Simulation summary

Compound & Space group & System & Theory & Result \\
\hline
MgC2O4 & P21/c & - & r2SCAN+rVV10 & mean atomic volume 10 Å3/atom \\
Cr1 Nb1 O6 Sr2 & I4/m, #87 & transition: Néel & r2SCAN linear response & linear-response Curie–Weiss temperature ΘCW -205 K \\
rhodium monosilicide & P2_1/c, #14 & - & DFT-r2SCAN & magnetic moment 0.0 Bohr magnetons per atom \\
Al1 Si1 Te3 & R-3, #148 & - & r2SCAN with spin-orbit coupling & VBM spin splitting (r2SCAN) 0.000 meV; r2SCAN-calculated Rashba SOC parameter α of the VB edge 0.00 eV Å; r2SCAN spin splitting at the conduction band minimum 0.000 meV; r²SCAN conduction-band-edge Rashba constant 0.00 eV Å; r2SCAN VBM valley splitting 0.000 meV \\